r2SCAN meta-GGA predicts that Ca2Bi4Ti5O18 (space group Aea2) has a field gradient Vzz (Ca) of 1.77 ×10²¹ V/m², a field gradient's asymmetry (Ca) of 0.63, a quadrupole coupling size (Ca) of 1.74 MHz and a highest NQR line (Ca) of 0.358 MHz.